| compound | symmetry | theory | N(EF) [per eV per atom] |
|---|---|---|---|
| Ag5GaTe6 | C2/m, No. 12 | r2SCAN+rVV10 | 0.41 |
| V5Mo4 | I4/mmm, No. 139 | r2SCAN meta-GGA | 0.89 |
| LaRhSn | C2/m, No. 12 | r2SCAN meta-GGA | 0.33 |
| Ca3LaV4O12 | Pm, No. 6 | r2SCAN+U | 0.082 |
| CsTl2(CO3)2 | P-1, No. 2 | r2SCAN meta-GGA | 0.14 |
| Ni5Cu2Zn5 | C2/m, No. 12 | r2SCAN meta-GGA | 0.42 |
| Hf3Ir2In3 | P-62m, No. 189 | r2SCAN meta-GGA | 0.30 |
| CaMgIn | P-62m, No. 189 | r2SCAN meta-GGA | 0.25 |
| Zr2NiPt9 | P4/mmm | r2SCAN meta-GGA | 0.64 |
| HfV2B4 | Immm, No. 71 | r2SCAN meta-GGA | 0.19 |
| ScHfCr4 | F222 | r2SCAN meta-GGA | 1.03 |
| RuIrGa2 | P4/mmm, No. 123 | r2SCAN meta-GGA | 0.26 |